Calculated properties

Crystal & Symmetry & Functional & Remark & E$_{mix}$ (ref. GaInSbAs and GaAlSbAs, both Pmm2) [meV per atom] \\
\hline
Ga3AlIn2Sb3As3 & P1 & DFT-PBEsol & - & 1.070 \\
Ga$_3$Al$_2$InSb$_3$As$_3$ & P1, No. 1 & DFT-HSE06 & doubtful: it includes the strain energy of another functional's geometry & 0.787 \\